DFT results

At the r2SCAN level, interstitial F in a non-crystalline In-Ga-Zn mixed oxide (In:Ga:Zn = 3:2:1 by moles of metal) (fluoride site in the -1 state, F–cation distances 2.07 Å (In) and 2.11 Å (Zn), E_F at the CB edge, ref. ½F2) (remark: a learned potential made the glass; not checked against measurements; one site in one model) shows an E_form, charge state -1 of -2.99 eV.
According to rev-vdW-DF2, NH2 on the Hf/N-terminated (100) surface of HfN (remark: this method missed its lab check; the program warned about an electronic state) has a reaction energy of formation from gaseous NH3 and gaseous H2 of -1.13 eV.
At the r2SCAN level, interstitial F in a non-crystalline In-Ga-Zn mixed oxide (In:Ga:Zn = 2:1:1 by moles of metal) (mean over sites, Fermi level at the conduction band minimum, against ½F2) (remark: a learned potential made the glass; not checked against measurements) shows an E_form, charge state -1 of -3.02 eV.
According to r2SCAN, interstitial O2 in low-density a-InGaZnO4 (5.53 g/cm³) (at a void-edge site hosting molecular O2 (S = 1) at q = 0, neither O coordinated to a metal, E_F = E_C, O2 gas reference) (remark: a learned potential made the glass; not checked against measurements, and a related check on crystals missed; without dispersion; one site in one model) has an E_form, charge state 0 of -0.08 eV, an E_form, charge state -1 of -0.10 eV and an E_form, charge state -2 of 0.12 eV.
According to RPBE//rev-vdW-DF2, MoH(EtCp)2 adsorbed on Mo(110) (remark: the same calculation in rev-vdW-DF2 missed its lab check) has an E_f [reference phases: Mo(s), CH4(g), H2(g)] of 14.56 eV.
At the RPBE//rev-vdW-DF2 level, cyclo[C(CF3)CHC(CF3)OSiO] adsorbed on Cu(111) (remark: the same calculation in rev-vdW-DF2 missed its lab check) shows an E_form relative to HF, CH4, H2O, SiH4 and H2 gases of 11.02 eV.
According to rev-vdW-DF2, ring fragment cyclo[CCCHCHCH] adsorbed on the Al-terminated Al3Ta(110) facet (remark: this method missed its lab check) has a reaction energy of formation from gaseous CH4 and gaseous H2 of 6.23 eV.
At the r2SCAN+rVV10//rev-vdW-DF2 level, CHNH2 adsorbate on the silicon-terminated (111) face of TiSi2 in the C54 structure (remark: the same calculation in rev-vdW-DF2 missed its lab check) shows a reaction energy to form it from the gases CH4, NH3 and H2 of 1.37 eV.
According to r2SCAN, the nitrogen-on-oxygen substitutional defect in amorphous indium-gallium-zinc oxide (In:Ga:Zn molar ratio of 4:2:3) (Fermi level at E_c, reference states 1/2 N2 and 1/2 O2, first shell of the O site before defect formation: Ga 1.82 Å, Zn 1.97 Å, Zn 2.02 Å, In 2.26 Å) (remark: a learned potential made the glass; not checked against measurements, and a related check on crystals missed; a single hole may be bound too weakly; one site in one model) has an E_form, charge state 0 of 4.89 eV.
At the r2SCAN+rVV10//rev-vdW-DF2 level, the CH2CH adsorbate on Co(0001) (remark: the same calculation in rev-vdW-DF2 missed its lab check) shows a reaction energy of formation from gaseous CH4 and gaseous H2 of 2.09 eV.
At the r2SCAN+rVV10//rev-vdW-DF2 level, SiHCH3 adsorbed on Co/Si-terminated CoSi(100) (remark: the same calculation in rev-vdW-DF2 missed its lab check; some starts fell apart, so it may be short-lived; the slab's lower magnetic state isn't used) shows a reaction energy to form it from the gases CH4, SiH4 and H2 of -1.08 eV.
According to r2SCAN+rVV10//rev-vdW-DF2, cyclo[CH2CH2CHCHCH](ads) on TiN(100), N/Ti-terminated (remark: the same calculation in rev-vdW-DF2 missed its lab check) has a reaction energy of formation from gaseous CH4 and gaseous H2 of 5.06 eV.
According to r2SCAN+rVV10//rev-vdW-DF2, atomic C adsorbed on Ru(10-15) (remark: the same calculation in rev-vdW-DF2 missed its lab check) has a reaction energy of formation from gaseous CH4 and gaseous H2 of 1.09 eV.
At the DD-PBE0 level, Cl on O's site in amorphous In2O3 (at an O site originally bonded to In at 2.09 Å, In at 2.14 Å, In at 2.21 Å, In at 2.27 Å, Fermi level at the conduction band minimum, against ½Cl2 and ½O2) (remark: a learned potential made the glass; not checked against measurements; one site in one model; a lower form of another sort isn't counted) shows an E_form, charge state +1 of 1.98 eV.
At the RPBE//rev-vdW-DF2 level, Co(cyclo[C(CHCH3)CHCHCHCH])(EtCp) adsorbed on Si-terminated CoSi2(111) (remark: the same calculation in rev-vdW-DF2 missed its lab check) shows an E_f [reference phases: Co(s), CH4(g), H2(g)] of 16.56 eV.
At the rev-vdW-DF2 level, Si2/θ-CuAl2(001) (Al-terminated) (remark: this method missed its lab check; some starts fell apart, so it may be short-lived) shows a reaction energy of formation from gaseous SiH4 and gaseous H2 of -0.25 eV.
According to optB88-vdW//rev-vdW-DF2, SiBrCl2 on tetragonal MoSi2(112) with Si termination (remark: the same calculation in rev-vdW-DF2 missed its lab check) has a reaction energy of formation from gaseous HCl, SiH4, HBr and H2 of -3.69 eV.
According to DD-PBE0, interstitial O in a non-crystalline In-Ga-Zn mixed oxide (In:Ga:Zn = 2:3:1 by moles of metal) (at a site where it rests at charge 0 as a peroxide ion, with O bonded to Ga at 1.95 Å, In at 2.11 Å, and O bonded to Ga at 2.09 Å, In at 2.17 Å, In at 2.27 Å, Fermi level at the conduction band minimum, against ½O2) (remark: a learned potential made the glass; not checked against measurements, and a related check on crystals missed; a single hole may be bound too weakly; one site in one model; a lower form of another sort isn't counted) has an E_form, charge state -1 of -0.04 eV.
According to RPBE//rev-vdW-DF2, Ta(HN(CH3)2)(N(CH3)2)3(NH) adsorbed on N-terminated ε-TaN(10-11) (remark: the same calculation in rev-vdW-DF2 missed its lab check) has a ΔE_f [Ta(s), CH4(g), NH3(g), H2(g) reference] of 7.56 eV.
At the DD-PBE0 level, interstitial Cl in a non-crystalline In-Ga-Zn mixed oxide (In:Ga:Zn = 1:3:2 by moles of metal) (three-coordinate chloride site when q = -1, r(Zn–Cl) = 2.35 Å, r(In–Cl) = 2.54 and 2.67 Å, E_C − E_F = 0, ½Cl2 reference state) (remark: a learned potential made the glass; not checked against measurements; one site in one model) shows an E_form, charge state -1 of -1.06 eV.
According to r2SCAN+rVV10//rev-vdW-DF2, Ni(cyclo[CCHCHCHCH])(CH2CHCH2) adsorbed on Si-terminated NiSi2(111) (remark: the same calculation in rev-vdW-DF2 missed its lab check) has an E_f [reference phases: Ni(s), CH4(g), H2(g)] of 8.49 eV.
According to HSE06, an O vacancy near the interface of amorphous Al2O3 on amorphous InGaZn4O7 (3.9 Å into the amorphous Al2O3 from interface 2, at a site bonded to 4 Al, Fermi level at the VBM of amorphous InGaZn4O7, against O2 molecules) (remark: one site in one model; not checked against measurements) has an E_form(q = +1) of 2.78 eV and an E_form(q = 0) of 6.32 eV.
According to r2SCAN+rVV10//rev-vdW-DF2, SiH2Cl on the Ni/Si-terminated (111) facet of NiSi after preadsorption of 1.9 Cp rings per nm² (A = 1.54 nm²) (remark: the same calculation in rev-vdW-DF2 missed its lab check on clean surfaces) has a reaction energy to form it from the gases SiH4, HCl and H2 of -1.94 eV.
At the HISS level, one N atom replacing one O atom in amorphous Ga-Zn oxide (Ga:Zn atomic ratio 1:2) (threefold O site in the pristine host with Ga at 1.82 Å and Zn at 1.92 and 1.99 Å, E_F = E_C, ½N2 and ½O2 as references) (remark: a learned potential made the glass; not checked against measurements, and a related check on crystals missed; one site in one model) shows an E_form, charge state +1 of 6.92 eV and an E_form, charge state -1 of 3.57 eV.